Simulation summary

| Compound | Space group | Case | Functional | Remark | Result |
|---|---|---|---|---|---|
| SrBi6O4(PO4)4 | P-1 | missing Sr atom (v_Sr), at the chemical potential limit most favorable to the defect | r2SCAN with HSE06 band edges | further charges may be stable | formation energy ΔEf with the Fermi level at the center of the bandgap 0.26 eV |
| Mg3CdTe4 | P-4m2 | missing Mg atom (v_Mg), Wyckoff 2f, x = 0.5, y = 0.5, z = 0.25 | r2SCAN+rVV10 with HSE06 band edges | - | (-1/-2) double acceptor level above the valence band 1.34 eV; (-1/-2) double acceptor level below the conduction band 1.43 eV |
| Ba2SrCaSe4 | P2/m | (2 0 -1) surface, half a layer of SrCa termination above Se, from the bulk band edges | r2SCAN+rVV10 | - | CBM depth below vacuum 1.83 eV |
| MoO2(NO3)2 | P21/c | (100) surface, ending in O over ON | r2SCAN+rVV10 | - | tensile surface stress τ averaged over in-plane directions -0.1 N/m |
| α-Ga4GeO8 | - | Cr substituting for Ga (Cr_Ga), 4i position, fractional coordinates 0.24, 0, 0.64 | HSE | - | emission linewidth at 300 K for electron capture by the +1 charge state 0.71 eV |
| Ga3AlO6 | R-3 | Mg on Al's site | r2SCAN with HSE06 band edges | - | unpaired electron count at charge +1 0.00; unpaired electron count at charge 0 1; unpaired electron count at charge -1 0.00 |
| Sr2Sn | Pnma | In on Sn's site | r2SCAN with HSE06 band edges | - | unpaired electron count at charge 0 1; unpaired electron count at charge -1 0.00 |
| BaPtTaO6 | P312 | (11-22) surface, half a layer of O termination above O, half a layer of O and BaPtTa | r²SCAN | - | shift of the outer O atoms toward the vacuum, relative to the slab midplane -0.10 Å |
| YMo2SbO9 | C2/c | N substituting for O (N_O), 8f site, fractional coordinates 0.19, 0.41, 0.92 | HSE | - | (+1/0) donor level above the valence band 1.06 eV; (+1/0) donor level below the conduction band 3.17 eV; (0/-1) acceptor level above the valence band 1.41 eV; (0/-1) acceptor level below the conduction band 2.82 eV |
| orthorhombic calcium difluoride | - | Li interstitial (Li_i) | HSE | further charges may be stable | (+1/0) donor level above the valence band 9.35 eV; (+1/0) donor level below the conduction band 0.67 eV |
| stannite-type CZSiS | - | Si-on-Zn antisite defect (Si_Zn) | HSE | - | (+2/+1) double donor level above the valence band 0.85 eV; (+2/+1) double donor level below the conduction band 1.70 eV; (+1/0) donor level above the valence band 1.05 eV; (+1/0) donor level below the conduction band 1.50 eV; (0/-1) acceptor level above the valence band 2.29 eV; (0/-1) acceptor level below the conduction band 0.26 eV |
| SrZnSbF | P4/nmm | (1 0 1) surface, Sr termination above ZnF, from the bulk band edges | r²SCAN | - | CBM depth below vacuum 2.55 eV |
| FeNi3 | P63/mmc | (10-11) surface, 2 Ni termination above FeNi | r²SCAN | - | shift of the outer Ni atoms toward the vacuum, relative to the slab midplane -0.12 Å |
| c-diindium trioxide | - | complex of Ti substituting for In and N substituting for O (Ti_In–N_O) | r²SCAN | N_O–Ti_In(+5) may not be converged | metastable (+5/+4) transition level above the valence band -0.04 eV |
| BaMgMnF7 | P21/c | (0 1 0) surface, 2 F termination above BaF | r2SCAN+U | - | sphere-integrated magnetisation of the outermost manganese atoms 3.21 μB |
| Hg3CdS4 | Pmn21 | S vacancy, site 2a at 0 0.83 0.13, in the growth that favours it most | r2SCAN+rVV10 with HSE06 band edges | further charges may be stable | formation energy ΔEf with the Fermi level at the center of the bandgap 0.65 eV |
| wurtzite aluminium nitride | P63mc | complex of Si substituting for Al and Hf substituting for Al (Si_Al–Hf_Al) | HSE | the host may rearrange around Hf_Al–Si_Al(-2); shallow levels aren't counted | q_min (most negative stable charge) -2 e |
| La3AuSiS7 | P63 | (11-20) surface, ending in La over S, La and 2 S | r²SCAN | - | surface energy γ 0.83 J m-2 |
| YbBiCl6 | C2 | - | r2SCAN+rVV10 | - | Yb–Cl nearest-neighbor distance 2.60 Å; Bi–Cl nearest-neighbor distance 2.71 Å |
| Sr2ZrO4 | Pbam | Tb substituting for Sr (Tb_Sr), at the chemical potential limit most favorable to the defect | r2SCAN with HSE06 band edges | further charges may be stable | energy of formation for net charge +1 with the electron chemical potential at the VBM -4.02 eV; energy of formation for net charge 0 with the electron chemical potential at the VBM 0.59 eV |
| RbTiBr3 | P-1 | (0 1 0) surface, RbBr termination above 2 Br | r2SCAN+U+rVV10 | - | sphere-integrated magnetisation of the outermost titanium atoms 1.57 μB |
| magnesium aluminium oxide spinel | - | Be substituting for Al (Be_Al) | r2SCAN with HSE06 band edges | - | (+3/+2) triple donor level above the valence band 0.14 eV; (+3/+2) triple donor level below the conduction band 7.04 eV; (0/-1) acceptor level above the valence band 2.33 eV; (0/-1) acceptor level below the conduction band 4.84 eV |
| Ca8Sb5Te | I-4 | (1 0 1) surface, Sb termination above Ca and Te and, on the other side, Ca termination above Sb and 2 Ca | r2SCAN+rVV10 | - | γ_avg 0.88 J m-2; average tensile surface stress (τ11 + τ22)/2 -0.3 N/m |
| GaVO4 (gallium orthovanadate) | C2/m | (2 0 -1) surface, O termination above V and O, from the bulk band edges | HSE | - | VBM depth below vacuum 7.55 eV |